Simulation summary

crystal, method, remark, valence band maximum relative to the vacuum level [eV], conduction band minimum relative to the vacuum level [eV]
bare InP(110), r2SCAN+rVV10, "a thin slab's edges, which may be those of its other face", -5.41, -4.07